First-principles data

We ran B3LYP-D4/C-PCM on the second intermediate in the aqueous cleavage of the Ta-O bond of TaO(OH)2-OTaO(OH)2 (a cluster model of Ta2O5) by HF2⁻ (2 further explicit waters, etchant at 1 mol/L, a path on which the metal first binds the new group; at this point: with the bond whole and a new group other than water on the metal) and found that its d(Ta–O) for the bond to the leaving group is 1.896 Å.